Calculated properties

| compound | system | functional | remark | result |
|---|---|---|---|---|
| oxygen vacancy near the HfSiO4/Si(001) interface | 2.7 Å into the amorphous HfSiO4 from interface 1, the upper (001) face of Si against HfSiO4, total charge 0, reaction: the O vacancy + H2 → 2 H on its cations | RPBE + transition-state theory with a kT/h prefactor | one path at one site in one model; not checked against measurements | log10 of the zero-point-corrected forward rate per second (at 125 °C) 4.1; log10 of the zero-point-corrected forward rate per second (at 400 °C) 8.0 |
| Si dangling bond with one back bond each to Ge, O and Si near the SiO2/Si0.5Ge0.5(001) interface (Si0.5Ge0.5 strained to Si) | 0.7 Å into the Si0.5Ge0.5 from interface 2, total charge 0, reaction: Si-H → bare Si + H on a nearby anion | HISS + transition-state theory with a kT/h prefactor | one path at one site in one model; the same calculation in HSE06 missed its lab check | log10 of the zero-point-corrected forward rate per second (at 125 °C) -30.1; log10 of the zero-point-corrected forward rate per second (at 400 °C) -12.3; log10 of the zero-point-corrected reverse rate per second (at 125 °C) 5.9; log10 of the zero-point-corrected reverse rate per second (at 400 °C) 9.0 |
| an O dangling bond (backed by three Hf) near the interface of amorphous HfO2 on monolayer MoS2 | 1.4 Å into the amorphous HfO2 from interface 2, total charge 0, reaction: O-H → bare O + H on a nearby anion | HSE06+D3(BJ) + transition-state theory with a kT/h prefactor | one path at one site in one model; not checked against measurements | log10 of the zero-point-corrected forward rate per second (at 125 °C) 11.0; log10 of the zero-point-corrected forward rate per second (at 400 °C) 12.0; log10 of the zero-point-corrected reverse rate per second (at 125 °C) 9.5; log10 of the zero-point-corrected reverse rate per second (at 400 °C) 11.1 |
| O vacancy close to the GaN(0001)/Al2SiO5 interface | 5.0 Å into the amorphous Al2SiO5 from interface 1, the Ga face, (0001), of GaN against Al2SiO5, total charge 0, reaction: the O vacancy + H2 → 2 H on its cations | HSE06 + transition-state theory with a kT/h prefactor | one path at one site in one model; may include a change elsewhere in the stack; not checked against measurements | log10 of the zero-point-corrected forward rate per second (at 125 °C) -10.0; log10 of the zero-point-corrected forward rate per second (at 400 °C) -0.4; log10 of the zero-point-corrected reverse rate per second (at 125 °C) -16.8; log10 of the zero-point-corrected reverse rate per second (at 400 °C) -4.4 |
| near-interface Si-O bond in HfO2/SiO2 on Si0.75Ge0.25(001) strained to the Si lattice | 1.7 Å into the amorphous SiO2 from interface 1, the upper (001) face of Si0.75Ge0.25 against SiO2, total charge 0, reaction: among the atoms of Si-O + H2, a step that breaks Hf-H and H-H and forms O-H and Si-H | r2SCAN + transition-state theory with a kT/h prefactor | one path at one site in one model; a more direct path may be much lower; not checked against measurements | log10 of the zero-point-corrected forward rate per second (at 125 °C) -25.1; log10 of the zero-point-corrected forward rate per second (at 400 °C) -9.4; log10 of the zero-point-corrected reverse rate per second (at 125 °C) 2.6; log10 of the zero-point-corrected reverse rate per second (at 400 °C) 7.0 |
| an O dangling bond (backed by one Si) near the interface of SiO2 on Si0.75Ge0.25(110) strained to Si | 5.7 Å into the amorphous SiO2 from interface 1, total charge 0, reaction: O-H + H′2 → O-H′ + HH′ | HSE06 + transition-state theory with a kT/h prefactor | one path at one site in one model; this method missed its lab check | log10 of the zero-point-corrected forward rate per second (at 125 °C) -21.9; log10 of the zero-point-corrected forward rate per second (at 400 °C) -7.5; log10 of the zero-point-corrected reverse rate per second (at 125 °C) -21.9; log10 of the zero-point-corrected reverse rate per second (at 400 °C) -7.5 |
| a regular O atom near the interface of amorphous Al2O3 on SnO(001) | 3.8 Å into the amorphous Al2O3 from interface 1, total charge +1, reaction: O-H → H on another O, sought towards the channel's middle | HISS + transition-state theory with a kT/h prefactor | one path at one site in one model; not checked against measurements | log10 of the zero-point-corrected forward rate per second (at 125 °C) 10.8; log10 of the zero-point-corrected forward rate per second (at 400 °C) 11.9; log10 of the zero-point-corrected reverse rate per second (at 125 °C) -13.4; log10 of the zero-point-corrected reverse rate per second (at 400 °C) -2.4 |
| O vacancy near the SiO2/4H-SiC interface on the polar basal-plane faces | 1.2 Å into the amorphous SiO2 from interface 2, the C face, (000-1), of 4H-SiC against SiO2, total charge 0, reaction: among the atoms of Si-Si + H2, a step that breaks H-H and forms Si-H and Si-H | HSE06 + transition-state theory with a kT/h prefactor | one path at one site in one model; a more direct path may be much lower; not checked against measurements | log10 of the zero-point-corrected forward rate per second (at 125 °C) 1.8; log10 of the zero-point-corrected forward rate per second (at 400 °C) 6.6; log10 of the zero-point-corrected reverse rate per second (at 125 °C) -21.9; log10 of the zero-point-corrected reverse rate per second (at 400 °C) -7.4 |
| an O vacancy near the interface of amorphous HfO2 on amorphous SiO2 (model 2) | 1.8 Å into the amorphous HfO2 from interface 1, total charge 0, reaction: among the atoms of the O vacancy + H2, a step that breaks Hf-O, Hf-O, Hf-H, Hf-H, Hf-O and Hf-O and forms Hf-H, Hf-H, Hf-O and Hf-H | r2SCAN+rVV10 + transition-state theory with a kT/h prefactor | one path at one site in one model; a more direct path may be much lower; not checked against measurements | log10 of the zero-point-corrected forward rate per second (at 125 °C) 7.3; log10 of the zero-point-corrected forward rate per second (at 400 °C) 9.8; log10 of the zero-point-corrected reverse rate per second (at 125 °C) -2.6; log10 of the zero-point-corrected reverse rate per second (at 400 °C) 4.0 |
| trivalent germanium defect bonded to three oxygen atoms near the boundary between nitrided GeO2 and (001) germanium | 5.1 Å into the amorphous GeO2 from interface 1, total charge 0, reaction: Ge• + H2O → Ge-OH + H | HSE06 + transition-state theory with a kT/h prefactor | one path at one site in one model; the released atom ends up bonded, not free; an end point may not be fully relaxed; more than one step, with one saddle converged; not checked against measurements | log10 of the zero-point-corrected forward rate per second (at 125 °C) -5.9; log10 of the zero-point-corrected forward rate per second (at 400 °C) 2.0 |
| vacant oxygen site near the boundary between amorphous SiO2 and the (-201) face of β-phase Ga2O3 | 6.1 Å into the β-Ga2O3 from interface 1, total charge +2, reaction: H in the O vacancy + H on a nearby anion → the vacancy + H2 | r2SCAN + transition-state theory with a kT/h prefactor | one path at one site in one model; not checked against measurements | log10 of the zero-point-corrected forward rate per second (at 125 °C) 1.3; log10 of the zero-point-corrected forward rate per second (at 400 °C) 6.3; log10 of the zero-point-corrected reverse rate per second (at 125 °C) 7.5; log10 of the zero-point-corrected reverse rate per second (at 400 °C) 10.0 |
| O dangling bond attached through one Si back-bond near the SiO2/Si(110) interface | 5.7 Å into the amorphous SiO2 from interface 1, total charge 0, reaction: O-H → bare O + H on a nearby anion | HSE06 + transition-state theory with a kT/h prefactor | one path at one site in one model; not checked against measurements | log10 of the zero-point-corrected forward rate per second (at 125 °C) -18.3; log10 of the zero-point-corrected forward rate per second (at 400 °C) -5.3 |
| Ge dangling bond with mixed back-bonding (two Si, one Ge) near SiO2-covered relaxed Si0.25Ge0.75(001) | 0.9 Å into the Si0.25Ge0.75 from interface 1, total charge 0, reaction: Ge• + HF → Ge-F + H | HISS + transition-state theory with a kT/h prefactor | one path at one site in one model; the released atom ends up bonded, not free; an end point may not be fully relaxed; not checked against measurements | log10 of the zero-point-corrected forward rate per second (at 125 °C) -3.7; log10 of the zero-point-corrected forward rate per second (at 400 °C) 3.3 |
| O vacancy near the (0001)-oriented 4H-SiC/Al2O3 interface | 5.4 Å into the amorphous Al2O3 from interface 1, the Si face, (0001), of 4H-SiC against Al2O3, total charge +1, reaction: H in the O vacancy → the vacancy + H on a nearby anion | HISS + transition-state theory with a kT/h prefactor | one path at one site in one model; not checked against measurements | log10 of the zero-point-corrected forward rate per second (at 125 °C) -18.5; log10 of the zero-point-corrected forward rate per second (at 400 °C) -5.5 |